formula & symmetry & case & method & result \\
\hline
CaHfC$_3$N$_6$ & R3c & - & HSE06 & calculated E$_{gap}$ 4.72 eV \\
VO(AsO4) & Pnma & - & r2SCAN+rVV10 & theoretical density 3.90 g/cc; formation energy ΔE$_{cp}$ relative to the most competing phases 8 meV/atom; cohesive energy 5.07 eV atom⁻¹ \\
Li4Sr4Sb3As & Pmn21 & - & the study of doping limits (r2SCAN+rVV10, against HSE06's band edges) & n-type doping limit below the conduction band minimum -0.29 eV; p-type Fermi level limit above E$_v$ -0.86 eV \\
In$_4$Zn$_3$CdGe$_4$N$_{12}$ & P1 & - & r2SCAN & volume 13.0 Å³ per atom \\
BiAsO$_4$ (bismuth arsenate) & P2$_1$/m & - & DD-RSH-CAM with spin-orbit coupling & calculated excess of the smallest direct bandgap over the fundamental bandgap at the DD-RSH-CAM level 0.09 eV \\
BiRuTi$_2$ & P4/nmm & - & r2SCAN & magnetization M 0.00 μB/atom \\
Mg3Te2Se & Cc & - & HSEsol & magnetization M 0.00 μB/atom \\
AgCaSrIO$_6$ & Pc & (011) slab & r2SCAN & specific surface energy 0.74 J/m2 \\